DFT results

compound, space group, case, functional, computed direct band gap [eV], experiment
Rb3Ta2AsS11, Cc, structure relaxed with r2SCAN+rVV10, evGW0, 3.59, "optical gap = 2.21 eV (powder, electronic absorption spectroscopy)"